{"formula": "FrPtF6", "sg": "R-3m", "xc": "r2SCAN-L", "volume [Å³ per atom]": 18}
{"formula": "YAgSi", "sg": "No. 187", "xc": "OFR2", "volume [Å³ per atom]": 20}
{"formula": "Cs₂Al₂As₂S", "sg": "No. 12", "xc": "WC", "volume [Å³ per atom]": 29}
{"formula": "CsNdS₂", "sg": "No. 194", "case": "under 1 GPa pressure", "xc": "r2SCAN", "volume [Å³ per atom]": 30}
{"formula": "Ta₃MoGeP₃", "sg": "No. 38", "xc": "r2SCAN+D3(BJ)-ATM", "volume [Å³ per atom]": 16}
{"formula": "TaMoS₃Se", "sg": "No. 156", "xc": "rVV10", "volume [Å³ per atom]": 20}
{"formula": "Hf2GeN", "sg": "P63/mmc", "xc": "optB88-vdW", "volume [Å³ per atom]": 15}
{"formula": "TaNbMo", "sg": "No. 74", "xc": "r2SCAN", "volume [Å³ per atom]": 18}
{"formula": "Mg4SeTe3", "sg": "Pmn21", "xc": "PET-OMat-S (machine-learned potential)", "volume [Å³ per atom]": 32}
{"formula": "Mn₂BiSe", "sg": "No. 12", "xc": "r2SCAN", "volume [Å³ per atom]": 22}
{"formula": "VWIrAu", "sg": "No. 47", "xc": "MS0", "volume [Å³ per atom]": 15}
{"formula": "Th2SiGeSe2", "sg": "Immm", "xc": "HSE06", "volume [Å³ per atom]": 24}